DFT results

[MS1] Ca3FeN3 (Cmcm, no. 63), (001) facet, 9.9 Å thin film: largest local magnetic moment (spin contribution) = 2.207 μB
[hybrid DFT (HSE06)] WPt12Cu3 (P4/mmm, no. 123), Ni dopant on a Pt site (NiPt) (site 5 of 5), 8.33% Ni doping: electronic density of states near the Fermi level (within about 0.4 eV) = 0.495 states/eV per atom, spin polarisation in the vicinity of the Fermi level = 0.84 %, cell spin magnetic moment = 1.897 μB, largest local magnetic moment (spin contribution) = 1.355 μB